First-principles data

Compound; Case; Method; Remark; Result
molybdenum substituted on a Si site at the CSL interface between C54-type TiSi2(001) and Si-terminated 3C-SiC(111); on Si site 3.3 Å from the interface plane, solute coverage 1 atom/0.59 nm², coincidence of 3:7 surface cells, twist angle 10.7°, in-plane strain in SiC of 1.6% and 1%, axes ordered a < b < c; r²SCAN; "not checked against measurements; an idealized interface, with no sites tried inside the SiC"; segregation energy from a substitutional site in bulk TiSi2 (negative if bound) -1.11 eV
Zn-for-Ti substitution at the (131) twin interface in TiSi2 with the C54 structure; solute coverage of one atom per 0.73 nm², a < b < c setting; RPBE; not checked against measurements; segregation energy from a substitutional site in bulk TiSi2 (negative if bound) (most stable site) -0.63 eV